DFT results

| Crystal | Space group | Theory | Modulus of elasticity in shear [GPa] | Elastic modulus (E) [GPa] |
|---|---|---|---|---|
| Sn2InPt2 | P6_3/mmc, No. 194 | r²SCAN | 39 | 105 |
| Zn2MgCa2 | Immm, No. 71 | r²SCAN | 18 | 46 |
| La3Si | Pnma, No. 62 | r²SCAN | 19 | 47 |
| BaAl(BO3)F2 | P-62c | r²SCAN | 43 | 109 |